Simulation summary

Within HSE, oxygen-vacancy–nitrogen complex near the interface of an amorphous ZrO<sub>2</sub> film on amorphous Al<sub>2</sub>O<sub>3</sub> (0.1 Å into the amorphous Al2O3 from interface 1) (remark: one site in one model) is found to have a total spin moment in charge state -1 of 0.00 μ_B, a minimum bond length at the N atom (N–Al bond), charge state -1 of 1.796 Å and an intrinsic atomic orbital charge, N atom, q = -1 of -1.03 e.

an adlayer of atomic Al on Al/Cu-terminated θ-CuAl2(101) (1.41 nm² cell) was studied in RPBE//rev-vdW-DF2 (remark: not checked against measurements; at best metastable in rev-vdW-DF2), where its ΔE<sub>f</sub> per adsorbate at 17.1 nm^-2 vs. Al(s), mean equals 0.05 eV.

Within r²SCAN, an O atom (bonded to 3 In; to 4 In without the defect; 2.38 Å from the defect) at an O vacancy (charge +2; the missing O was bonded to 4 In; nearest metals In at 2.1 Å, In at 2.2 Å, In at 2.5 Å, In at 2.6 Å and Zn at 3.4 Å) in amorphous In-Ga-Zn-O (In:Ga:Zn = 10:1:1) (remark: such values missed their lab check; a learned potential made the glass) is found to have a ¹⁷O QCC (C_Q) of 5.02 MHz and a quadrupolar asymmetry of 0.38.

I* on Si-terminated tetragonal WSi<sub>2</sub>(112) with additional Si preadsorbed at a coverage of 14.5 nm⁻² (1.24 nm² cell) was studied in RPBE//rev-vdW-DF2 (remark: the same calculation in rev-vdW-DF2 missed its lab check on clean surfaces; the search may have missed a lower arrangement of the layer), where its E<sub>ad</sub> (negative = bound) equals -2.23 eV and its adsorption energy penalty vs. the clean surface (positive = weaker binding) equals 0.12 eV.